[PBEsol+SOC] As₂VZr [P6₃mc] (remark: not the ground state): magnetization M = 0.37 Bohr magnetons per atom